DFT results

r2SCAN+rVV10 predicts that RbNaS [P4/nmm] has a theoretical density of 2.86 g/cc, an energy above the convex hull of competing phases of -48 meV/atom and a cohesive energy (E_coh) of 2.98 eV atom⁻¹.